DFT results

1. rhombohedral HfPd3 [R-3m], (0001) slab, film thickness 18.3 Å: PBEsol density of states within about 0.2 eV of the Fermi level 0.142 states/eV per atom
2. Zr3NbGa2C2 [P3m1]: r2SCAN density of states within about 0.2 eV of the Fermi level 0.343 states/eV per atom
3. rhombohedral Mg4Pt2PdAg [R-3m], (11-20) slab, film thickness 11.2 Å: r2SCAN density of states within about 0.2 eV of the Fermi level 0.347 states/eV per atom
4. tetragonal Y4IrAg3 [P4/mmm], (110) slab, film thickness 12.4 Å: r2SCAN+rVV10 (remark: doubtful) density of states within about 0.2 eV of the Fermi level 0.685 states/eV per atom
5. Au3Sb2 [P-3m1], (11-20) surface, 9.9 Å film: PBEsol (remark: doubtful) density of states within about 0.2 eV of the Fermi level 0.440 states/eV per atom
6. Sc2Ag2C, slab cut parallel to the (11-20) plane, ca. 10 Å thick, in the ordered crystal's own setting, outermost Sc sites occupied by Hf: BEEF-vdW density of states within about 0.2 eV of the Fermi level 0.569 states/eV per atom
7. cubic PuRu [Pm-3m], (110) slab, film thickness 11.7 Å: PBEsol (remark: doubtful) density of states within about 0.2 eV of the Fermi level 2.755 states/eV per atom, spin polarisation near the Fermi level 75.21 %, largest spin moment on one atom 5.101 μB
8. trigonal Ti4CP2N [P-3m1]: HSE06 density of states within about 0.2 eV of the Fermi level 0.337 states/eV per atom
9. tetragonal ScTi2Ga4 [I4/mmm], (101) slab, film thickness 16.6 Å: HSE06 density of states within about 0.2 eV of the Fermi level 0.590 states/eV per atom
10. Ni6Cu3Sn2Sb [P-3m1], (10-10) surface, 7.2 Å film: optPBE-vdW (remark: doubtful) density of states within about 0.2 eV of the Fermi level 0.708 states/eV per atom
11. tetragonal Y4ScAg5 [P4/mmm], (110) slab, film thickness 5.0 Å: HSE03 density of states within about 0.2 eV of the Fermi level 0.914 states/eV per atom
12. tetragonal FeCoGa [I4mm]: r2SCAN density of states within about 0.2 eV of the Fermi level 0.527 states/eV per atom, mean Fermi velocity 4.670 10⁵ m/s, spin polarisation near the Fermi level -45.87 %, largest spin moment on one atom 2.833 μB
13. Ag3GeS4 [Pmn21], (010) surface, 13.6 Å film: PBEsol density of states within about 0.2 eV of the Fermi level 0.560 states/eV per atom
14. orthorhombic TiV2Ir [Ama2], (110) slab, film thickness 7.8 Å: HSE06 density of states within about 0.2 eV of the Fermi level 0.650 states/eV per atom
15. PtNi8 [I4/mmm]: HSE06 density of states within about 0.2 eV of the Fermi level 0.324 states/eV per atom, spin polarisation near the Fermi level -34.03 %, largest spin moment on one atom 1.091 μB
16. monoclinic Zr2Pt2Ga [C2/c], (010) slab, film thickness 5.6 Å: HSE12 density of states within about 0.2 eV of the Fermi level 0.466 states/eV per atom